Calculations on Sc2IrO6 (space group P42/mnm) with DFT (r2SCAN) yield a scandium 3d occupation number per atom of 1.1, an occupied Sc 3d band centre relative to the VBM of -3.47 eV, an iridium 5d occupation number per atom of 6.0, an occupied Ir 5d band centre relative to the VBM of -5.22 eV, an oxygen 2p occupation number per atom of 4.9 and an occupied O 2p band centre relative to the VBM of -3.14 eV.
Calculations on TaFe$_{4}$Ni (space group F-43m) with DFT (r2SCAN) yield an ε″ (interband, 0.5 eV) of 105, an ε″ (interband, 0.75 eV) of 90, an ε″ (interband, 1 eV) of 46, an ε″ (interband, 1.25 eV) of 36, an ε″ (interband, 1.5 eV) of 38 and an ε″ (interband, 2 eV) of 29.
With DFT (r2SCAN), we obtain for WMoRhPt (space group Pmmm) an ε″ (interband, 0.5 eV) of 44, an ε″ (interband, 0.75 eV) of 38, an ε″ (interband, 1 eV) of 35, an ε″ (interband, 1.25 eV) of 40, an ε″ (interband, 1.5 eV) of 45 and an ε″ (interband, 2 eV) of 36.
With r2SCAN with spin–orbit coupling, we obtain for Ra$_{2}$InTaO$_{6}$ (space group Fm-3m) a hole-band spin splitting of 0.00 meV, a linear spin-splitting coefficient for holes of 0.00 eV Å, a spin-splitting energy ΔE (CB) of 0.00 meV and a linear spin-splitting coefficient of the conduction band of 0.00 eV Å.
Calculations on Tl2Ni3PdSe6 (space group P-3m1) with r2SCAN shifted to the HSE06 gap yield a theoretical absorption onset energy minus bandgap of 0.09 eV, an energy at which direct absorption first reaches 10 per micrometre of 1.04 eV, a direct-transition absorption coefficient α(589 nm) of 69 per μm and an ideal solar cell efficiency for a 0.5 μm thick absorber with direct absorption only of 20.1 %.
With r2SCAN+rVV10, we obtain for Cu$_{2}$Cd$_{3}$Cl$_{8}$ (space group C2/m) an electron effective mass along b of 0.33 mₑ, an electron effective mass along c of 0.33 mₑ and an effective mass of electrons normal to the (100) plane of 0.41 mₑ.
With DFT (r2SCAN), we obtain for LaNiSbH$_{2}$ (space group P6$_{3}$/mmc) a ΔH$_{f}$ of -0.8 eV atom⁻¹.
With DFT (r2SCAN), we obtain for CaMgSi$_{2}$O$_{6}$ (space group C2/c) a stiffness coefficient c$_{44}$ of 67.0 GPa, a stiffness coefficient c$_{55}$ of 42.5 GPa, a stiffness coefficient c$_{66}$ of 61.9 GPa, a stiffness coefficient c$_{15}$ of 28.5 GPa, a stiffness coefficient c$_{25}$ of 8.2 GPa and a stiffness coefficient c$_{35}$ of 13.6 GPa.